Calculated properties

c-boron nitride, substitutional Mn impurity at the B site (Mn(B)), charge 0, spin 2, about D2d symmetry, nucleus: B with 4 N at 1.50 to 1.58 Å, 2.63 Å from the atom with the most spin, mean of 4 alike / DFT-HSE06 (remark: the ground state is unsure; in a test radical the isotropic part was over 25% off the all-electron value) / ¹¹B isotropic HFCC: 2.40 MHz / b(¹¹B) (A∥ = a + 2b): 1.26 MHz
diamond (carbon), B-Mg pair (B(C)–Mg(C)), charge +1, spin 1, about C3v symmetry, nucleus: B with 3 C at 1.53 Å and 1 Mg at 1.87 Å, part of the defect, 3.26 Å from the atom with the most spin / DFT-HSE06 (remark: in a test radical the isotropic part was over 25% off the all-electron value) / ¹¹B isotropic HFCC: -6.04 MHz / b(¹¹B) (A∥ = a + 2b): 0.19 MHz